Calculated properties

thermally activated (plasma-free) ALD of NbSi₂ on NbSi₂(101̄2) with Si termination, half-cycles in the order NbI₅, Si₂H₆, doses: 10 Pa for 2 s then 100 Pa for 10 s, with 5 s purges; a mean-field microkinetic model on rev-vdW-DF2 (worse than guessing on published processes) (remark: this model missed its lab check; some by-products' volatility is assumed; saturation is unsure, as dense layers rebuild the surface; rests on which adsorbates are assumed to crowd each other; the precursor may go on decomposing, so the real window may end far lower; by-products leave only because the model's crowding weakens their binding; near this end, the outcome rests on a by-product's vapour pressure, which is very unsure); upper temperature limit of the ALD window (scanned from 50 to 400 °C): 125 °C
In-Ga-Zn oxide (amorphous, 5:1:3 metal atomic ratio), O atom (bonded to 1 Ga and 2 Zn; to 1 In, 1 Ga and 2 Zn without the defect; 2.96 Å from the defect) at interstitial H (charge -1; as H on metal; nearest metals Zn at 1.6 Å, Zn at 1.7 Å, Zn at 2.9 Å, In at 2.9 Å and Ga at 3.0 Å); DFT (r2SCAN) (remark: not checked against measurements; a learned potential made the glass; usually not the lowest form at this charge; without the cell's charged background, about 0.2 eV higher per unit of positive charge; with the core hole its sign may differ); initial-state O 1s core-level shift (CLS) from the mean O binding energy in the defect-free film: 0.17 eV; change in the atom's initial-state O 1s binding energy on introducing the defect: -0.33 eV
hafnia [Pca2₁], defect pair of a vacancy on the O sublattice and a vacancy on the O sublattice, charge -1, spin 1/2, on the O site with 4 Hf at a mean 2.18 Å and the O site with 4 Hf at a mean 2.18 Å, about C1 symmetry, nucleus: Hf with 5 O at 2.10 to 2.23 Å, with the most spin; hybrid DFT (HSE06) (remark: hardly checked against measurements for such a metal; this charge is never the stable one; the electron may be partly the host's own; the orbital term is left out, and may be large; the isotropic part lacks core polarization); ¹⁷⁷Hf isotropic hyperfine parameter a_iso: -20.8 MHz; ¹⁷⁷Hf dipolar HFC A_dip (A∥ = A_iso + 2A_dip): -6.32 MHz
amorphous InGaZnO₄ with a low mass density of 5.53 g cm⁻³, O atom (bonded to 3 In and 1 Zn at 1.96 to 2.25 Å), pristine structure from quench run 7; LAK on r2SCAN geometries (remark: such values missed their lab check; a learned potential made the glass); ¹⁷O quadrupole coupling constant (C_Q): 1.52 MHz
In-Ga-Zn oxide (amorphous, 4:1:1 metal atomic ratio), Zn atom (bonded to 4 O; 2.54 Å from the defect) at an O vacancy holding one H (charge -1; as H on metal; the missing O was bonded to 2 In, 1 Ga and 1 Zn; nearest metals Zn at 1.8 Å, In at 1.8 Å, Zn at 2.5 Å, In at 2.7 Å and In at 3.5 Å); DFT (r2SCAN) (remark: such values missed their lab check; a learned potential made the glass; it may ionize in a larger cell; metals trap two of the electrons, and in HSE06 such forms are almost never as stable as charge +1); C_Q (e²qQ/h) of ⁶⁷Zn: 43.8 MHz; asymmetry η_Q of the quadrupole coupling tensor: 0.68
silicon, Ni interstitial defect, neutral, defect concentration 1 × 10²⁰ cm⁻³; r2SCAN + T-matrix and Boltzmann transport (remark: this method missed its lab check; rough, as an atom is too loosely held to be harmonic); κ_lat(200 K): 112 W/(m·K); κ_lat(400 K): 61.5 W/(m·K); κ_lat(600 K): 43.6 W/(m·K)
wurtzite Al0.83Sc0.17N with compensating vacancies on 4.17% of the cation sites and compensating vacancies on 4.17% of the N sites, stress-free, one quasi-random Al38Sc8N46 cell; DFT (LDA); ε_⊥^S (static, E ⊥ c): 9.25; clamped static relative permittivity along the c axis: 13.40
argon–yttrium neutral-atom pair in isolation, pair potential normalized to the Coulomb repulsion of the bare nuclei, lowest electronic state obtained; scalar-relativistic r2SCAN (remark: not checked against measurements); screening function at an interatomic distance of 0.6 Å: 0.0448; screening function at an interatomic distance of 0.7 Å: 0.0329; screening function at an interatomic distance of 0.8 Å: 0.0246; screening function at an interatomic distance of 0.9 Å: 0.0183; screening function at an interatomic distance of 1 Å: 0.0135; screening function at an interatomic distance of 1.1 Å: 0.0101
a 4-atom Pd cluster on Mo(110), unreacted with the surface; DFT (PBEsol) (remark: the same calculation in r2SCAN+rVV10 missed its lab check); energy of the heaped or upright form less the flat-lying form: 1.99 eV
amorphous Ta2O5 with 4.7 OH per nm², reaction O-H* + MoCl5 → O-MoCl4* + HCl at a full inhibitor layer of ethanol (bound by EtOH + OH* → C2H5O* + H2O; 4.7 per nm²), less one molecule per cell,, 1.27 nm² cell; optB88-vdW//r2SCAN+rVV10 (remark: not checked against measurements; a surface atom is drawn up, over an unknown barrier; one patch of a glass that a learned potential made; the slab has a lower form); ΔE_r for forming the adsorbed products from the non-interacting reactants: -1.45 eV; overall reaction energy, separated reactants to separated products: -1.18 eV
BaAl₂Si₂ [I4/mmm], r2SCAN-relaxed structure; hybrid DFT (HSE06); ρλ along the a axis at constant λ: 41.6 ×10⁻¹⁶ Ω m²; (ρ₀λ)_c, constant mean free path: 48.6 ×10⁻¹⁶ Ω m²; resistivity × mean free path (constant MFP, based on direction-averaged conductivity): 43.7 ×10⁻¹⁶ Ω m²
the gas-phase dissociation Ru(allyl)Br(CO)2 → Ru(allyl)(CO)2 + Br; B2GP-PLYP-D3(BJ)//ωB97X-D3(BJ) (remark: not checked against measurements); bond dissociation energy at 0 K: 2.69 eV
the gas-phase ion-pair formation e⁻ + SiH2FCl → SiHFCl⁺ + H⁻ + e⁻; PBE0-D3(BJ)//ωB97X-D3(BJ) (remark: not checked against measurements); thermodynamic threshold (T = 0 K): 11.33 eV
LuAu3 [Pmmn], r2SCAN structure, axes a < c < b; PBEsol + Boltzmann transport with a constant mean free path (remark: not checked against measurements); orbital contribution to the transverse MR ratio (3-axis avg., B·λ = 100 T·nm): 2.9 %; orbital contribution to the transverse MR ratio (3-axis avg., B·λ = 1000 T·nm): 64 %; longitudinal orbital magnetoresistance Δρ/ρ at Bℓ = 100 T nm, averaged over three axes: 1.3 %; longitudinal orbital magnetoresistance Δρ/ρ at Bℓ = 1000 T nm, averaged over three axes: 18 %
L12 ScIr₃ [Pm3̄m]; r2SCAN + Boltzmann transport (remark: this method missed its lab check; the mean free path is too short for Boltzmann transport to be reliable); phonon-limited electrical resistivity at 295 K: 21.3 μΩ·cm; phonon-limited electrical resistivity at 373 K: 26.6 μΩ·cm; phonon-limited electrical resistivity at 673 K: 44.8 μΩ·cm
platinum(II,IV) oxide [Pm3̄n], r2SCAN-relaxed structure; hybrid DFT (HSE06); G/A (ballistic) across (001): 0.361 ×10¹⁵ S/m²; G/A (ballistic) across (110): 0.413 ×10¹⁵ S/m²; G/A (ballistic) across (111): 0.454 ×10¹⁵ S/m²
H/Rh(111) (EtCp precoverage 1.9 nm⁻²), surface cell area 1.57 nm²; rev-vdW-DF2 (remark: this method missed its lab check on clean surfaces); reaction energy of formation from gaseous H₂: -0.49 eV
the reaction NHN* → N2* + H* on Ir(211); rev-vdW-DF2 (remark: this method missed its lab check); forward barrier E_a,fwd, referenced to the adsorbed reactant: 0.82 eV
gas-phase dissociation AlMe2(CH2tBu) → AlMe(CH2tBu) + CH3; PBE0-D3(BJ)//ωB97X-D3(BJ) (remark: not checked against measurements); bond dissociation energy at 0 K: 3.35 eV
hydroxylated bixbyite In₂O₃(111) surface with 3.4 bridging OH/nm², band of the O-H stretch of weakly hydrogen-bonded OH bonded to three In (the higher in wavenumber of 2 such; one mode per cell) at the reacting site after the step O-H* + HfCl4 → O-HfCl3* + HCl, cell area 1.8 nm²; DFT (PBEsol) (remark: such values missed their lab check in r2SCAN+rVV10; the product may have lower forms); harmonic vibrational frequency: 3436 cm⁻¹
gaseous CHFI⁻, anion of: fluoroiodomethyl radical; ωB97M-V//ωB97X-D3(BJ); ground-state spin multiplicity (2S + 1): 1
Y,Gd-codoped polar orthorhombic (Pca2_1) HfO₂ with Y on 3.12% and Gd on 3.12% of the cation sites and compensating vacancies on 1.56% of the O sites, fully relaxed, single Hf₃₀YGdO₆₃ SQS; hybrid DFT (HSE06) (remark: not checked against measurements); Hill-averaged bulk modulus: 210 GPa; G_H: 108 GPa
In-Ga-Zn oxide (amorphous, 1:1:2 metal atomic ratio), Zn atom (neighbours O at 1.93, 2.02, 2.02 and 2.03 Å; nearest metal Zn at 2.93 Å; 3.92 Å from the defect) at interstitial H (charge +1; as a hydroxyl; nearest metals Zn at 2.3 Å, In at 2.5 Å, Zn at 2.6 Å, In at 2.7 Å and Zn at 3.2 Å); r2SCAN ΔSCF (remark: not checked against measurements; a learned potential made the glass; without the cell's charged background, about 0.2 eV higher per unit of positive charge); zinc 2p core-level binding energy minus its mean value in the film without defects: -0.09 eV
CO adsorbed on the Mo/N-terminated (001) surface of β-Mo₂N; r2SCAN+rVV10//rev-vdW-DF2 (remark: the same calculation in rev-vdW-DF2 missed its lab check); surface binding energy of the adsorbate, E_b (negative if bound): -2.15 eV; formation energy referenced to gas-phase CH₄, H₂O and H₂: 0.92 eV
Si substituting for Co at the coincidence interface of B20 CoSi(001) with two sheets of graphene, 4:15 surface-cell matching with a 15° twist, graphene strained in plane by 0.8% and -3%, one antisite per 0.77 nm²; rev-vdW-DF2 (remark: the same calculation in r2SCAN missed its lab check; an idealized interface, with no sites tried inside the graphene; the interface was relaxed in a higher electronic state); negative of the Rice–Wang embrittling potency for an antisite atom on the CoSi fracture surface: -0.14 eV
Co [P63/mmc], cleavage through a sheet of S on Co sites in the (0001) plane, 4.78 S per nm² or 1 per 4 primitive cells of the plane, neutral cell, cut between atomic planes 1.98 Å apart; DFT (PBEsol) (remark: not checked against measurements); relaxed W_sep (total for the two surfaces): 3.87 J m-2
Zn/Nb-substituted SrTiO₃ in the perovskite structure (1 Ti-site Zn and 2 Ti-site Nb per 8 f.u.), lowest-energy configuration found, zero stress, space group P1, pseudocubic axes a ≤ b ≤ c, single-domain response at 0 K and constant strain; DFT (PBEsol) (remark: the same calculation in r2SCAN+rVV10 missed its lab check; a very soft mode makes the permittivity uncertain along one axis; functionals give different space groups; the cell is polar, so this may be a frozen ferroelectric's response; omits the quantum motion that keeps real SrTiO3 non-polar); lowest principal static k-value: 102; intermediate principal component of the diagonalized static dielectric tensor: 270; static dielectric constant κ along the highest-permittivity principal axis: 407
amorphous SiO₂ with 4.1 OH/nm², reaction O-H* + HfCp(OMe)3 → O-Hf(C5H5)(OMe)2* + MeOH (HfCp(OMe)3 = (cyclopentadienyl)trimethoxohafnium) at a full inhibitor layer of bis(dimethylamino)dimethylsilane (bound by SiMe2(NMe2)2 + H* → SiC4H12N* + C2H7N; 2.1 per nm²), less one molecule per cell,, 1.45 nm² supercell, gas pressure 10 Pa; transition-state theory on optB88-vdW//r2SCAN+rVV10 (remark: not checked against measurements; one patch of a glass that a learned potential made; the reference layer relaxed to a lower form; the slab has a lower form; with estimated vibrations); log10(net TOF / s⁻¹) at 150 °C, without competing reactions: 4.0; log10(net TOF / s⁻¹) at 250 °C, without competing reactions: 2.7; log10(net TOF / s⁻¹) at 350 °C, without competing reactions: 1.4
In-substituted wurtzite AlN (16.7% cation-site substitution), (0001) thin film under +2% biaxial strain, one quasirandom Al₄₀In₈N₄₈ supercell, monodomain state; DFT (r2SCAN) (remark: the same calculation in r2SCAN+rVV10 missed its lab check); effective piezoelectric coefficient d33,f of a clamped film along the film normal: 5.44 pm/V
amorphous Si₃₆O₇₅H₆ cell representing SiO₂ with one OH per six silicon atoms, one HF molecule, transition state at a single cell's bottleneck: centre to nearest atom of the empty glass 2.63 Å, ring composition 9 Si and 9 O, shortest guest–glass separation H···O 1.72 Å; r2SCAN+rVV10 (remark: the glass is a bond-switching model; a lower path may be missing); harmonic vibrational frequency of the guest's highest mode with the glass atoms frozen: 3700 cm⁻¹; harmonic vibrational frequency of the guest's 2nd highest mode with the glass atoms frozen: 670 cm⁻¹; 3rd highest harmonic frequency from the guest-only partial Hessian: 570 cm⁻¹; 4th highest harmonic frequency from the guest-only partial Hessian: 190 cm⁻¹; 5th highest harmonic frequency from the guest-only partial Hessian: 100 cm⁻¹
an isolated pair of neutral Be and B atoms, lowest electronic state found, relative to the separate atoms; scalar-relativistic Hartree-Fock (remark: not checked against measurements); pair potential V(r) at r = 0.05 Å: 4344.0 eV; pair potential V(r) at r = 0.07 Å: 2811.7 eV; pair potential V(r) at r = 0.1 Å: 1725.6 eV; pair potential V(r) at r = 0.125 Å: 1250.2 eV; pair potential V(r) at r = 0.15 Å: 948.0 eV; pair potential V(r) at r = 0.2 Å: 588.8 eV
manganese–rhenium neutral-atom pair in isolation, b = 0 trajectory on the lowest electronic state found, as a function of relative translational energy; scalar-relativistic r2SCAN (remark: not checked against measurements); closest-approach distance at 300 eV: 0.842 Å; closest-approach distance at 1000 eV: 0.637 Å; closest-approach distance at 3000 eV: 0.4608 Å